MS2 predicts that A15 Ti3Au has a total magnetic moment per atom of 0.0 μB/atom.